DFT results

[r2SCAN-L] CeIr2 in Fd-3m: formation energy = -0.84 eV/atom
[vdW-DF-cx] B1 cesium fluoride: lattice constant a = 5.990 Å; vs measured: a = 6.008 Å